Computed values

| compound | symmetry | case | theory | remark | result |
|---|---|---|---|---|---|
| B<sub>2</sub>Hf | #191 | interstitial Nb atom | r2SCAN meta-GGA | not checked against measurements; may not be converged with the cell's size; it pushes an atom of B off its site | solution energy (against bulk Nb) 14.50 eV |
| rutile GeO2 | P42/mnm | Au on Ge's site, charge +1, atom: O with 2 Ge at 1.88 to 1.93 Å and 1 Au at 1.97 Å, 2.0 Å from the defect | r2SCAN ΔSCF | such values missed their lab check | core-level O 1s binding-energy shift (relative to the perfect crystal) 0.54 eV; initial-state part of the O 1s shift (relative to the perfect crystal) 1.08 eV; final-state (screening) part of the O 1s shift (relative to the perfect crystal) -0.54 eV |